Simulation summary

orthorhombic TeSeO4 in #26 / rev-vdW-DF2 (remark: doubtful: the cell and its end members may not have kept one structure) / energy of mixing from SeO2 and TeO2 in the Pmc21 structure: -3.796 meV/atom